Computed values

1. Rh2Si (space group Pnma), (102) surface, outer planes as cut: Si/Si2/Si/Rh at depths of 0.0/0.2/0.4/0.6 Å, axes: 5.5 × 3.9 × 7.4 Å: optB88-vdW//rev-vdW-DF2 (remark: not checked against measurements) workfunction 4.8 eV
2. ruthenium aluminide (space group Pm$\bar{3}$m, No. 221), (3 $\bar{1}$ 1) face, unreconstructed, vicinal to Al-ended (100), third lowest-energy edge termination in PBEsol at midway chemical potentials, whose least coordinated atom is Al with 7 neighbours, with 1 fewer Al atom per period than the crystal and its terraces would have: RPBE on rescaled PBEsol geometries (remark: not checked against measurements) workfunction 4.1 eV
3. dinickel silicide (space group Pnma, No. 62), (100)-oriented surface, outer planes as cut: Si/Si/Ni/Ni at depths of 0.0/0.4/0.6/1.2 Å, axes: 5.0 × 3.7 × 7.0 Å: optB88-vdW//rev-vdW-DF2 (remark: not checked against measurements) workfunction 4.9 eV; vs experiment: Ni2Si (Pnma): work function = 4.94 eV
4. aluminum (space group Fm$\bar{3}$m, No. 225), (111) cleavage through a layer of substitutional Hf on Al sites, 3.63 Hf per nm² or 1 per 4 primitive cells of the plane, neutral cell, cut between atomic planes 2.30 Å apart, with Hf on the relaxed surface after cleaving: r2SCAN workfunction (of the face with Hf) 4.1 eV
5. bare C54-TiSi2(001), in the lower form that is left once adsorbed atomic Cl is removed: r2SCAN+rVV10 (remark: the clean slab may have lower forms; the thin slab distorts; the surface is metastable, as it has a lower form) workfunction 4.2 eV
6. TiN(111), with a full layer of F in the places of the next N: r2SCAN+rVV10 (remark: an idealized termination) workfunction 4.3 eV
7. CoSi2 (space group Fm-3m), (331) surface, outer planes as cut: Si/Co/Si/Si at depths of 0.0/0.3/0.6/1.2 Å: r2SCAN+rVV10//rev-vdW-DF2 (remark: not checked against measurements) workfunction 5.0 eV; vs experiment: CoSi2 (Fm-3m): work function = 4.4 eV (approximate mid-value of reported values)
8. NbAl3 (space group I4/mmm), (100) surface, axes: 3.8 × 3.8 × 8.6 Å: RPBE//rev-vdW-DF2 (remark: not checked against measurements) workfunction 4.2 eV
9. cobalt (space group P6$_{3}$/mmc, No. 194), (0001) cleavage through a layer of substitutional Nb on Co sites, 4.78 Nb per nm² or 1 per 4 primitive cells of the plane, neutral cell, cut between atomic planes 1.98 Å apart, with Nb on the relaxed surface after cleaving: PBEsol workfunction (of the face with Nb) 4.7 eV
10. copper (space group Fm$\bar{3}$m, No. 225), (7 $\bar{1}$ 1) face, unreconstructed, vicinal to (100): r2SCAN+rVV10 on rescaled PBEsol geometries (remark: not checked against measurements) workfunction 4.5 eV
11. titanium trialuminide (space group I4/mmm, No. 139), (213)-oriented surface, outer planes as cut: Ti/Al/Al/Al at depths of 0.0/0.4/0.7/1.1 Å, axes: 3.8 × 3.8 × 8.6 Å: RPBE//rev-vdW-DF2 (remark: not checked against measurements) workfunction 3.6 eV
12. W(110) with 25% of its top-layer atoms replaced by Ga: PBEsol (remark: the added element's arrangement is assumed) workfunction 4.8 eV
13. pseudomorphic Pt_2ML/Ir(111) surface: PBEsol (remark: the added element's arrangement is assumed) workfunction 5.8 eV
14. ruthenium (space group P6$_{3}$/mmc, No. 194), (2$\bar{1}$$\bar{1}$0)-oriented surface, unreconstructed, terrace ending in a close pair of planes, vicinal to (10-10), lowest-energy edge termination in PBEsol, whose least coordinated atom is Ru with 7 neighbours: RPBE on rescaled PBEsol geometries (remark: not checked against measurements) workfunction 4.2 eV; vs experiment: Ru (hcp, P63/mmc): work function = 4.52 eV (photoelectric)
15. titanium monosilicide (space group Pnma, No. 62), (101)-oriented surface, outer planes as cut: Si/Si/TiSi/Ti at depths of 0.0/0.8/1.2/2.2 Å, axes: 6.5 × 3.6 × 5.0 Å: RPBE//rev-vdW-DF2 (remark: not checked against measurements) workfunction 4.9 eV
16. nickel disilicide (space group Fm$\bar{3}$m, No. 225), (310)-oriented surface: RPBE//rev-vdW-DF2 (remark: not checked against measurements) workfunction 4.6 eV; vs experiment: NiSi2 (Fm-3m): work function = 5.03 eV